DFT results

## 2H-CuAlO2 (P63/mmc), Sb substituting for Cu, 1 in 8
WC results
largest spin moment on one atom: 0.000 μB

## Ba2LaRuO6 (R-3, no. 148), substitutional Zn on the Ru site, 1/4 substitution
r²SCAN results
remark: not the ground state
largest spin moment on one atom: 1.621 μB

## VMnAl2(110) (F-43m, no. 216), 8.3 Å slab
HSE results
remark: doubtful
largest spin moment on one atom: 3.822 μB

## Ba2RuFeO6 (Fm-3m), Ir substituting for Fe, 1 in 4
HSE results
remark: not the ground state; doubtful
largest spin moment on one atom: 4.155 μB

## NiCr2Te4 (I41/amd, no. 141)
HSE results
remark: doubtful
largest spin moment on one atom: 3.209 μB

## Ni2PtF8 (C2/m), (100) surface, 9.2 Å film
r2SCAN+rVV10 results
remark: not the ground state
largest spin moment on one atom: 1.748 μB

## Al7NAs6 (R3), Mg substituting for Al (site 1 of 3), 1 in 21
r²SCAN results
largest spin moment on one atom: 0.055 μB

## Mn2Ta2O7(110) (C2/m, no. 12), 10.5 Å slab
HSE12s results
remark: not the ground state
largest spin moment on one atom: 4.626 μB

## CrGaB2O6 (R-3, no. 148)
LAK results
largest spin moment on one atom: 2.875 μB

## MgC2 (P42/mnm, no. 136), substitutional Ta on the Mg site, 1/16 substitution
HSE results
remark: doubtful: the result may have an error that comes from the set-up or the analysis
largest spin moment on one atom: 0.400 μB

## Cs2IrOCl5 (Cmcm, no. 63)
LDA results
largest spin moment on one atom: 0.913 μB

## Mg3MnO4 (I4/mmm), (100) surface, 4.3 Å film
GGA-PBEsol results
remark: not the ground state
largest spin moment on one atom: 4.182 μB